Calculated properties

Calculations on the reaction InCH3(g) → InCH3* (adsorption of a growth species) on bare InP(110) (cell cross-section 1.47 nm² parallel to the surface) with ωB97M-V//r2SCAN+rVV10 (remark: not checked against measurements) yield an adsorption energy (negative if bound) of -1.73 eV.
Calculations on an O atom (bonded to 4 In; 3.07 Å from the defect) at an O vacancy with one H 3.3 Å away (charge -1; as H on metal; the missing O was bonded to 3 In; the metals nearest to the vacant site are In at 1.4 Å, In at 1.9 Å, In at 2.3 Å, In at 3.1 Å and In at 3.8 Å) in amorphous In2O3 (a-In2O3) with r²SCAN (remark: such values missed their lab check; a learned potential made the glass; metals trap two of the electrons, and in HSE06 such forms are almost never as stable as charge +1) yield a quadrupole coupling C_Q of ¹⁷O of 2.88 MHz and a field-gradient asymmetry η of 0.05.
With r2SCAN ΔSCF on r2SCAN+rVV10 geometries, we obtain for an F atom (bonded to Ti of the surface) of reacted SiF4 (split into F3Si (on O and Ti) and F (on Ti)) on bare anatase TiO2(101) (coverage 0.86 per nm²) (remark: its lab check passed, but had no case like this; other products may be lower) a core-level F 1s binding energy (from the vacuum level of the adsorbate-free surface, calibrated to one measured line) of 689.36 eV.
Calculations on Ga on Si's site next to interstitial Mn in diamond cubic Si (Fd-3m) (net spin 5 μB at charge +1 and 4 μB at charge 0) with r²SCAN (remark: the carrier changes its orbital on the way; from an extrapolated curve; such barriers missed their lab check, and real ones can be far lower) yield a classical capture barrier from the configuration-coordinate curves (electron capture at charge +1) of 0.26 eV.
With rev-vdW-DF2, we obtain for the reaction Ti(CH3CH(CH3)O)2* → Ti(CH3CH(CH2)O)(CH3CH(CH3)O)* + H* on Si/Ti-terminated C54-TiSi2(131) (axes a < b < c) (remark: this method puts whole depositions too far uphill) a reaction energy (each species adsorbed separately) of 0.29 eV.
With r2SCAN+rVV10 on rescaled rev-vdW-DF2 geometries, we obtain for subsurface interstitial H under the ferromagnetic Ni(111) surface (7 H* per cell, areal density 14.7 nm⁻², weakest-binding one moved to its minimum-energy site in the first 2.15 Å under the surface, other H* staying adsorbed) (remark: the same calculation in rev-vdW-DF2 missed its lab check on pure metals) an energy relative to H on the surface of 0.61 eV.
Calculations on Si–O bond scission by H2PO4⁻(aq) in the As-doped oxide cluster model Si(OH)3-OAs(OH)2 (explicit solvation by 3 further H2O, 1 mol dm⁻³ etchant, by an associative mechanism) with r2SCAN-D4/SMD//B3LYP-D4 (remark: this method missed its lab check; the change with temperature is unreliable) yield a log10 of the Eyring rate per bond in s⁻¹ (80 °C, 1 mol/L of etchant) of 4.7 and a log10 of the Eyring rate per bond in s⁻¹ (160 °C, 1 mol/L of etchant) of 4.3.
Calculations on the reaction Hf(HCOO)2* + 2 F* → Hf vacancy + HfF2(HCOO)2(g) at a top Hf atom (originally bonded to 6 F) on non-crystalline HfOF2 (simulation cell with a 1.39 nm² cross-section parallel to the surface) with ωB97M-V//r2SCAN+rVV10 (remark: not checked against measurements; a state may be metastable; one site of one small amorphous model) yield a desorption energy of the etch product of 4.16 eV.
With HSE, we obtain for an interfacial N dangling bond backed by two Si and one Ga, with H added, in Si3N4 on the polar faces of Al0.25Ga0.75N (1.3 Å into amorphous Si3N4 from interface 1 (metal-polar Al0.25Ga0.75N(0001)/Si3N4)) (remark: one site in one model; a lower structure may be missing; not checked against measurements) a passivation reaction energy (negative if exothermic) exchanging atoms with H2 molecules (Fermi level at mid-gap of Al0.25Ga0.75N) of -1.62 eV.
With ωB97X-V, we obtain for the gas-phase reaction MoO2(acac)2 + cyclo[NHSiH2NHSiH2] → MoO(cyclo[NSiH2NHSiH2])(acac)2(OH) (second reactant: a molecular model of a silazane ring of two Si; surface modeled: silicon nitride; acac: acetylacetonate) a H-N distance (broken bond, in the product) of 3.57 Å, a H-N Mayer bond order (broken bond, in the product) of 0.00, a Mo-N distance (new bond in the product) of 1.91 Å, a Mo-N Mayer bond order (new bond in the product) of 1.10, a H-O distance (new bond in the product) of 1.02 Å and a H-O Mayer bond order (new bond in the product) of 0.84.
With r2SCAN with HSE06 band edges, we obtain for a Pt dopant on a Zn site (Pt_Zn) in ordered Mg0.125Zn0.875Se (F-43m) (ordered compound, not a random alloy, Wyckoff site 4b, 4 × Se at d_avg = 2.47 Å) a zero phonon line (electron capture at charge +1) of 1.70 eV, a relaxation energy (electron capture at charge +1) of 0.28 eV, a mean phonon energy (electron capture at charge +1) of 19 meV, a lower bound on the Huang Rhys factor (electron capture at charge +1) of 15.1, a classical barrier to nonradiative capture (electron capture at charge +1) of 1.79 eV and an emission width at 300 K (electron capture at charge +1) of 0.29 eV.
Calculations on Ta migration by the vacancy mechanism in Nb4N3 (I4/mmm) (on Nb's site, paired with a vacancy of Nb) with RPBE on r2SCAN geometries (remark: not checked against measurements; activation energies built on it missed their lab check) yield a migration barrier (within the (001) plane) of 3.31 eV, a upper bound on the migration barrier (in all three dimensions) of 4.20 eV and a top of the highest hop in which the guest moves (above the lowest guest-vacancy pair) of 3.31 eV.
Calculations on the gas-phase dissociative electron attachment e⁻ + Cu(nacnac)(C2H4) → Cu(C2H4) + nacnac⁻ (nacnac: N,N'-dimethyl-2,4-pentanediiminato) with B2GP-PLYP-D3(BJ)//ωB97X-D3(BJ) (remark: not checked against measurements) yield a thermochemical threshold energy at 0 K of 3.26 eV.
Calculations on gaseous MoCl (name: molybdenum monochloride) with G0W0@ωB97X-D3(BJ)//ωB97X-D3(BJ) (remark: not checked against measurements) yield a binding energy of occupied level 1 (counted from the highest, with levels of like energy grouped) of 8.2 eV, a binding energy of occupied level 2 (counted from the highest, with levels of like energy grouped) of 8.4 eV, a binding energy of occupied level 3 (counted from the highest, with levels of like energy grouped) of 9.1 eV, a binding energy of occupied level 4 (counted from the highest, with levels of like energy grouped) of 10.8 eV, a binding energy of occupied level 5 (counted from the highest, with levels of like energy grouped) of 11.4 eV and a binding energy of occupied level 6 (counted from the highest, with levels of like energy grouped) of 11.7 eV.
With HSE06 on r2SCAN geometries, we obtain for a Zn atom (bonded to 4 O; 3.76 Å from the defect) at an O vacancy holding one H (charge -1; as H on metal; the missing O was bonded to 2 In and 2 Zn; nearest metals Zn at 1.8 Å, In at 1.9 Å, In at 1.9 Å, Zn at 2.5 Å and Zn at 3.1 Å) in amorphous In-Ga-Zn-O (In:Ga:Zn = 5:1:6) (remark: such values missed their lab check; a learned potential made the glass; the structure isn't a minimum in HSE06; metals trap two of the electrons, and in HSE06 such forms are almost never as stable as charge +1) a quadrupole coupling C_Q of ⁶⁷Zn of 21.4 MHz.
With r2SCAN+rVV10 on rescaled rev-vdW-DF2 geometries, we obtain for the F/Cu(100) adlayer (fluorine coverage 10.2 nm⁻²) (remark: the same calculation in rev-vdW-DF2 missed its lab check on pure metals) a mean adsorption energy per F atom (F taken from gaseous HF minus ½ H2, negative if exothermic) of -0.47 eV.
Calculations on the reaction of the TiO2 model cluster Ti(OH)3-OTi(OH)3 with two molecules of HF in water that breaks the Ti–O bond (3 additional explicit water molecules, 1 M preassociated etchant, incoming ligand binds to the metal first) with r2SCAN-D4/SMD//B3LYP-D4 (remark: this method missed its lab check; the change with temperature is unreliable; the metal has fewer neighbors than in many solids, so may react far more easily than its film; the metal may hold too few waters; ωB97M-V's barriers on metals are below measured ones; forms with a further bridge, which can be much lower, were left out) yield a log10 of the Eyring rate per bond in s⁻¹ (80 °C, 1 mol/L of preassociated etchant) of 4.6.
With LAK on r2SCAN geometries, we obtain for an O atom (bonded to 3 In and 1 Zn; 2.98 Å from the defect) at an O vacancy with one H 3.4 Å away (charge -1; as H on metal; the missing O was bonded to 2 In, 1 Ga and 1 Zn; the metals nearest to the vacant site are In at 1.9 Å, In at 1.9 Å, In at 2.5 Å, Zn at 2.5 Å and Ga at 3.3 Å) in amorphous In-Ga-Zn-O (In:Ga:Zn = 3:1:1) (remark: such values missed their lab check; a learned potential made the glass; metals trap two of the electrons, and in HSE06 such forms are almost never as stable as charge +1) a quadrupole coupling C_Q of ¹⁷O of 2.21 MHz.
Calculations on the gas-phase dissociative electron attachment e⁻ + ScH(NMe2)2 → Sc(NMe2)2 + H⁻ with PBE0-D3(BJ)//ωB97X-D3(BJ) (remark: not checked against measurements) yield a thermochemical threshold energy at 0 K of 2.46 eV.
With HSE, we obtain for the Ar interstitial (Ar_i) in sphalerite ZnTe (remark: a lower state may be missing; this method missed its lab check) an only stable charge of 0.00 e.
With r2SCAN+rVV10, we obtain for an unsupported (110) slab of rutile SnO2 (space group P42/mnm) containing 4 cation layers (2×1 surface unit cell, area 43 Å², HF adsorbed on both sides, 4 on each) (remark: not checked against measurements) a spacing between cation layers 1 and 2 (counted from the surface, mean of both faces) of 3.355 Å and a spacing between cation layers 2 and 3 (counted from the surface, mean of both faces) of 3.360 Å.
Calculations on an Al monovacancy adjacent to the H interstitial (V_Al–H_i) in theta-Al2O3 (-1 charge state, spin-1/2, at the Al site with 4 O neighbors at an average distance of 1.77 Å, near-Cs symmetry) with r2SCAN on HSE06 geometries yield a net spin on all the Al atoms of -0.01 electrons, a net spin on all the H atoms of 0.00 electrons and a net spin on all the O atoms of 1.01 electrons.
Calculations on the reaction 1/2 H2(g) → H(surface) on initially clean ZrN(100) after adsorption of 7.2 H atoms per nm² (simulation cell with a 0.84 nm² cross-section parallel to the surface) with r2SCAN+rVV10 (remark: not checked against measurements; a rebuilt layer, which a real surface needn't reach) yield a mean reaction energy (from zero up to this coverage) of -0.13 eV and a mean reaction energy (from 4.8 per nm² up to this coverage) of -0.10 eV.
Calculations on the elementary step CH3CH2CH* + * → CH3CH2C* + H* on Mo5Si3(110) with Si termination with harmonic transition-state theory on rev-vdW-DF2 (remark: this method missed its lab check on barriers) yield a log10 of the forward rate constant in s⁻¹ (200 °C) of 8.6, a log10 of the forward rate constant in s⁻¹ (300 °C) of 9.3, a log10 of the forward rate constant in s⁻¹ (400 °C) of 9.9 and a log10 of the backward rate constant in s⁻¹ (300 °C, per site at unit coverages) of 5.0.
Calculations on a bilayer of GaSe-type Ga2SSe (Se-Ga-Ga-S from the bottom) on ZrS2 in AbC AccA stacking (sites lettered from the bottom, anions in capitals, strained to a common lattice) with HSE06 on r2SCAN+rVV10 geometries (remark: not checked against measurements) yield a valence band maximum relative to the vacuum above (at 0.21 of the way from Γ to K) of -6.556 eV, a share of the valence band maximum on layer 1 from the bottom of 9 %, a share of the valence band maximum on layer 2 from the bottom of 91 %, a conduction band minimum relative to the vacuum above (at M) of -5.295 eV, a share of the conduction band minimum on layer 1 from the bottom of 99 % and a share of the conduction band minimum on layer 2 from the bottom of 1 %.
With PBEsol on r2SCAN+rVV10 geometries, we obtain for the Ru(0001)/w-Al0.67Sc0.33N(0001)/Ru(0001) junction in short circuit (10 cation layers thick, ordered alloy with zigzag minority-cation chains, hcp Ru strained to match the film, single domain, abrupt interfaces) (remark: the same calculation in r2SCAN+rVV10 missed its lab check; includes any change in the interface's bonding) a change in the electron barrier on polarization switching (pointing away from the electrode minus toward it) of -0.32 eV.
With ωB97X-D3(BJ), we obtain for the transition state of the gas-phase ligand exchange Ir(acac)(cod) + BCl3 → Ir(cod)Cl + BCl2OC(CH3)(CHC(CH3)(O)) (singlet path, step 1 of 2; acac: acetylacetonate, cod: 1,5-cyclooctadiene) a Ir-O distance (bond that the reaction breaks) of 2.09 Å, a Ir-O Mayer bond order (bond that the reaction breaks) of 0.69, a B-Cl distance (bond that the reaction breaks) of 1.76 Å, a B-Cl Mayer bond order (bond that the reaction breaks) of 1.24, a Ir-Cl distance (bond that the reaction forms) of 3.25 Å and a Ir-Cl Mayer bond order (bond that the reaction forms) of 0.07.
With r²SCAN, we obtain for As_Si at the coincidence-site-lattice interface between Si-terminated CoSi2(111) and N-terminated wurtzite AlN(000-1) (areal solute density 1/1.10 nm⁻², commensurate 9:13 surface cells, θ = 13.9°, ε(AlN) = 0.7%, 0.7%) (remark: this method missed its lab check; an idealized interface, with no sites tried inside the AlN; the conductor would break within itself first) a Rice-Wang change in the work of separation per solute atom (negative if embrittling) (solute on the CoSi2 fracture surface) of -1.01 eV and a change in the work of separation per area (solute on the CoSi2 fracture surface) of -0.15 J/m².
Calculations on the reaction SiHC(CH3)(NCH3)2* → Me-amd* + SiH* on Co(0001) (Me-amd: N,N'-dimethylacetamidinate) with RPBE//rev-vdW-DF2 (remark: not checked against measurements) yield a reaction energy (each species adsorbed separately) of -1.93 eV.
With rev-vdW-DF2 on r2SCAN+rVV10 geometries, we obtain for the reaction Ta-N + CH3OH → Ta-OCH3 + H-N of one molecule with one Ta-N bond in non-crystalline Ta3N5 (site: one bond selected for low TS energy, length: 2.11 Å, attacked Ta neighbours: 6 N, leaving N neighbours: 4 Ta, angles to the bond at N: 95°, 119°, 148°) (remark: the same calculation in r2SCAN+rVV10 missed its lab check on reaction energies; a learned potential made the glass; other bonds change too; the search is unsure in glasses with a metal; the attacked bond doesn't fully break) a reaction energy (from the free gas and the empty glass, negative if favourable) of 0.57 eV.
With HSE06 on r2SCAN geometries, we obtain for an O atom (bonded to 1 Ga and 3 Zn at 1.94 to 2.22 Å) in amorphous In-Ga-Zn-O (In:Ga:Zn = 1:3:6) (defect-free quenched configuration #5) (remark: such values missed their lab check; a learned potential made the glass) a quadrupole coupling C_Q of ¹⁷O of 3.27 MHz.
With PBEsol ΔSCF on r2SCAN+rVV10 geometries, we obtain for an O atom (bonded to 2 Si of the surface; one of 3 alike) of reacted O3 (split into 3 × O (on Si)) on clean Si0.5Ge0.5(100)-p(2×2) with buckled dimers (surface concentration Γ = 0.82 nm⁻²) (remark: one random arrangement of the alloy; other products may be lower) a core-level O 1s binding energy (from the vacuum level of the adsorbate-free surface, calibrated to one measured line) of 536.06 eV.